First-principles data

hexagonal GdSH (P6̄m2)
functional: r²SCAN
stiffness matrix element C44: 62.07 GPa
largest atomic spin magnetic moment: 6.777 Bohr magnetons
Poisson's ratio (Voigt–Reuss–Hill average): 0.203
isotropic aggregate VP: 5.290 km/s
speed of sound (shear waves, polycrystal): 3.231 km/s
Debye temperature ΘD from the average sound velocity: 424.4 K

CaAl2Te4 (I422)
functional: PET-OMat-S (machine-learned potential)
stiffness matrix element C44: 17.27 GPa
Poisson's ratio (Voigt–Reuss–Hill average): 0.312

tetragonal CuTlO₂ (P4̄m2)
functional: r²SCAN
stiffness matrix element C44: -8.65 GPa

Fe3GaCd2 (P4/mmm)
functional: MACE-MPA-0 (machine-learned potential)
stiffness matrix element C44: 72.19 GPa
Poisson's ratio (Voigt–Reuss–Hill average): 0.319
isotropic aggregate VP: 4.621 km/s
speed of sound (shear waves, polycrystal): 2.382 km/s
Debye temperature ΘD from the average sound velocity: 321.4 K

rhombohedral VTa₃C₃Si (R3m)
functional: MACE-MPA-0 (machine-learned potential)
stiffness matrix element C44: 14.45 GPa
Poisson's ratio (Voigt–Reuss–Hill average): 0.421
isotropic aggregate VP: 4.747 km/s
speed of sound (shear waves, polycrystal): 1.753 km/s
Debye temperature ΘD from the average sound velocity: 258.4 K

tetragonal Mn₄ZrFe₅ (P4/mmm), P = 6 GPa
functional: PET-OMat-S (machine-learned potential)
stiffness matrix element C44: 86.46 GPa
Poisson's ratio (Voigt–Reuss–Hill average): 0.351
isotropic aggregate VP: 5.987 km/s
speed of sound (shear waves, polycrystal): 2.868 km/s
Debye temperature ΘD from the average sound velocity: 423.4 K

rhombohedral ordered Hg₀.₄Mg₀.₆Se (R3m)
functional: SevenNet-0 (machine-learned potential)
stiffness matrix element C44: 12.38 GPa
Poisson's ratio (Voigt–Reuss–Hill average): 0.353
isotropic aggregate VP: 3.564 km/s
speed of sound (shear waves, polycrystal): 1.700 km/s
Debye temperature ΘD from the average sound velocity: 186.3 K

Fe7Ga (I4/mmm)
functional: PET-OMat-S (machine-learned potential)
stiffness matrix element C44: 111.0 GPa
Poisson's ratio (Voigt–Reuss–Hill average): 0.288
isotropic aggregate VP: 5.148 km/s
speed of sound (shear waves, polycrystal): 2.808 km/s
Debye temperature ΘD from the average sound velocity: 410.2 K

Ti2S (P63/mmc), on the lattice of Ti2Se
functional: PET-MAD-S 1.6 (machine-learned potential)
stiffness matrix element C44: 74.99 GPa
Poisson's ratio (Voigt–Reuss–Hill average): 0.226
isotropic aggregate VP: 6.947 km/s
speed of sound (shear waves, polycrystal): 4.135 km/s
Debye temperature ΘD from the average sound velocity: 525.6 K

CdGeTeO6 (P312)
functional: SevenNet-l3i5 (machine-learned potential)
stiffness matrix element C44: 30.65 GPa
Poisson's ratio (Voigt–Reuss–Hill average): 0.315
isotropic aggregate VP: 5.361 km/s
speed of sound (shear waves, polycrystal): 2.787 km/s
Debye temperature ΘD from the average sound velocity: 399.3 K

rhombohedral Ti₂Mo₅ (R3̄m)
functional: EAM (force field)
stiffness matrix element C44: 88.71 GPa
Poisson's ratio (Voigt–Reuss–Hill average): 0.291
isotropic aggregate VP: 6.192 km/s
speed of sound (shear waves, polycrystal): 3.360 km/s
Debye temperature ΘD from the average sound velocity: 441.6 K

alpha′-Ag₃In (Pm3̄m)
functional: GGA-PBEsol
stiffness matrix element C44: 45.88 GPa
Poisson's ratio (Voigt–Reuss–Hill average): 0.380
isotropic aggregate VP: 3.686 km/s
speed of sound (shear waves, polycrystal): 1.620 km/s
Debye temperature ΘD from the average sound velocity: 208.8 K

trigonal Cs₂LiMnH₆ (P3̄m1)
functional: GGA-PBEsol
stiffness matrix element C44: 6.37 GPa
largest atomic spin magnetic moment: 2.052 Bohr magnetons
magnetocrystalline anisotropy per atom (positive favours an easy axis over an easy plane): -0.060 meV/atom
magnetocrystalline anisotropy energy density (positive for an easy axis): -0.608 MJ/m³
Poisson's ratio (Voigt–Reuss–Hill average): 0.254
isotropic aggregate VP: 3.010 km/s

rhombohedral Ca₂TaTiO₆ (R3)
functional: MACE-MPA-0 (machine-learned potential)
stiffness matrix element C44: 78.74 GPa
Poisson's ratio (Voigt–Reuss–Hill average): 0.305
isotropic aggregate VP: 6.764 km/s
speed of sound (shear waves, polycrystal): 3.582 km/s
Debye temperature ΘD from the average sound velocity: 517.4 K

MnAuIn (I4mm)
functional: PET-OMat-S (machine-learned potential)
stiffness matrix element C44: 20.19 GPa
Poisson's ratio (Voigt–Reuss–Hill average): 0.378
isotropic aggregate VP: 3.002 km/s
speed of sound (shear waves, polycrystal): 1.331 km/s
Debye temperature ΘD from the average sound velocity: 169.2 K

tetragonal VPd₂Au (P4/mmm)
functional: SevenNet-0 (machine-learned potential)
stiffness matrix element C44: 68.45 GPa
Poisson's ratio (Voigt–Reuss–Hill average): 0.373
isotropic aggregate VP: 4.420 km/s
speed of sound (shear waves, polycrystal): 1.988 km/s
Debye temperature ΘD from the average sound velocity: 268.4 K

rhombohedral LaCuSe₃ (R3̄c)
functional: MACE-MPA-0 (machine-learned potential)
stiffness matrix element C44: 4.34 GPa
Γ-point frequency of the computational cell's topmost phonon branch: 181.1 cm-1
Poisson's ratio (Voigt–Reuss–Hill average): 0.439
isotropic aggregate VP: 3.668 km/s
speed of sound (shear waves, polycrystal): 1.207 km/s
Debye temperature ΘD from the average sound velocity: 145.1 K

rhombohedral HgAl₄P₄Te (R3m)
functional: MACE-MPA-0 (machine-learned potential)
stiffness matrix element C44: 12.76 GPa
Poisson's ratio (Voigt–Reuss–Hill average): 0.372
isotropic aggregate VP: 5.207 km/s
speed of sound (shear waves, polycrystal): 2.351 km/s
Debye temperature ΘD from the average sound velocity: 277.6 K

tetragonal AgIn₃P₂Se₂ (P4̄m2)
functional: MACE-MPA-0 (machine-learned potential)
stiffness matrix element C44: 21.12 GPa
Poisson's ratio (Voigt–Reuss–Hill average): 0.346
isotropic aggregate VP: 3.837 km/s
speed of sound (shear waves, polycrystal): 1.861 km/s
Debye temperature ΘD from the average sound velocity: 205.5 K

RbK2Cu3Sb2 (R-3m), on the lattice of RbK2Cu3As2
functional: PET-MAD-S 1.6 (machine-learned potential)
stiffness matrix element C44: 22.78 GPa
Poisson's ratio (Voigt–Reuss–Hill average): 0.329
isotropic aggregate VP: 3.510 km/s
speed of sound (shear waves, polycrystal): 1.772 km/s
Debye temperature ΘD from the average sound velocity: 202.1 K

Ta5Al3 (I4/mcm)
functional: PET-MAD-S 1.6 (machine-learned potential)
stiffness matrix element C44: 56.02 GPa
Poisson's ratio (Voigt–Reuss–Hill average): 0.290
isotropic aggregate VP: 4.803 km/s
speed of sound (shear waves, polycrystal): 2.610 km/s
Debye temperature ΘD from the average sound velocity: 338.0 K

tetragonal TiNi₂Pd (P4/mmm)
functional: SevenNet-0 (machine-learned potential)
remark: doubtful: it relaxed to a cell whose proportions differ from the given one's by over 8%
stiffness matrix element C44: 76.15 GPa
Poisson's ratio (Voigt–Reuss–Hill average): 0.353
isotropic aggregate VP: 5.398 km/s
speed of sound (shear waves, polycrystal): 2.576 km/s
Debye temperature ΘD from the average sound velocity: 368.2 K

rhombohedral Y₄Au₂ZnGa (R3̄m)
functional: PET-OMat-S (machine-learned potential)
stiffness matrix element C44: 23.90 GPa
Poisson's ratio (Voigt–Reuss–Hill average): 0.329
isotropic aggregate VP: 3.684 km/s
speed of sound (shear waves, polycrystal): 1.858 km/s
Debye temperature ΘD from the average sound velocity: 217.1 K

hexagonal LiBa₂CuP₂ (P6̄m2)
functional: PET-OMat-S (machine-learned potential)
stiffness matrix element C44: 31.96 GPa
Poisson's ratio (Voigt–Reuss–Hill average): 0.223
isotropic aggregate VP: 4.461 km/s
speed of sound (shear waves, polycrystal): 2.664 km/s
Debye temperature ΘD from the average sound velocity: 301.6 K

tetragonal LaPtSn₂Si (I4mm)
functional: PET-OMat-S (machine-learned potential)
stiffness matrix element C44: 34.51 GPa
Poisson's ratio (Voigt–Reuss–Hill average): 0.333
isotropic aggregate VP: 3.867 km/s
speed of sound (shear waves, polycrystal): 1.938 km/s
Debye temperature ΘD from the average sound velocity: 226.6 K

tetragonal La₂BiAs (P4/mmm)
functional: MACE-MPA-0 (machine-learned potential)
stiffness matrix element C44: 25.09 GPa
Poisson's ratio (Voigt–Reuss–Hill average): 0.226
isotropic aggregate VP: 3.771 km/s
speed of sound (shear waves, polycrystal): 2.244 km/s
Debye temperature ΘD from the average sound velocity: 229.6 K

trigonal LiIrS₂ (P3̄m1)
functional: MACE-MPA-0+D3(BJ) (machine-learned potential)
stiffness matrix element C44: 37.35 GPa
Poisson's ratio (Voigt–Reuss–Hill average): 0.249
isotropic aggregate VP: 4.240 km/s
speed of sound (shear waves, polycrystal): 2.452 km/s
Debye temperature ΘD from the average sound velocity: 325.3 K

rhombohedral CaPt₄In₂Sn (R3̄m)
functional: PET-OMat-S (machine-learned potential)
remark: doubtful: it relaxed to a cell whose proportions differ from the given one's by over 8%
stiffness matrix element C44: 18.66 GPa
Poisson's ratio (Voigt–Reuss–Hill average): 0.404
isotropic aggregate VP: 2.855 km/s
speed of sound (shear waves, polycrystal): 1.144 km/s
Debye temperature ΘD from the average sound velocity: 142.9 K

tetragonal Ti₃Ru₂Fe (P4/mmm)
functional: MACE-MPA-0 (machine-learned potential)
stiffness matrix element C44: 78.82 GPa
Poisson's ratio (Voigt–Reuss–Hill average): 0.282
isotropic aggregate VP: 6.530 km/s
speed of sound (shear waves, polycrystal): 3.597 km/s
Debye temperature ΘD from the average sound velocity: 494.2 K

ZnAg3 (Pm-3m)
functional: GGA-PBEsol
stiffness matrix element C44: 53.22 GPa
Poisson's ratio (Voigt–Reuss–Hill average): 0.367
isotropic aggregate VP: 3.997 km/s
speed of sound (shear waves, polycrystal): 1.829 km/s
Debye temperature ΘD from the average sound velocity: 243.7 K

tetragonal FeIr₄In₃ (P4/mmm), with the lattice vectors of FeIr₄Al₃
functional: r²SCAN
stiffness matrix element C44: 211.2 GPa
largest atomic spin magnetic moment: 3.301 Bohr magnetons

tetragonal WCo₃Si₅ (I4̄m2)
functional: GFN1-xTB (tight binding)
stiffness matrix element C44: 56.69 GPa
Poisson's ratio (Voigt–Reuss–Hill average): 0.361
isotropic aggregate VP: 6.119 km/s
speed of sound (shear waves, polycrystal): 2.855 km/s
Debye temperature ΘD from the average sound velocity: 393.5 K